DFT results

compound  space group  case  functional  DOS near E_F (about ±0.4 eV) [states/eV per atom]
Mg6Si2N  Fm-3m  Sn dopant on a Mg site, substituted fraction x = 1/48  PBEsol  0.315